Computed values

r2SCAN run on CrMn2Co in P4/mmm finished: magnetisation = 1.16 T, spin polarisation at Fermi level = 87 %